Computed values

PdCuF4 (space group C2/m, #12) was studied in r²SCAN, where its volume per atom equals 13 Å³/atom.
Within r2SCAN+rVV10, UKBr6 (space group R-3, #148) is found to have a volume per atom of 34 Å³/atom.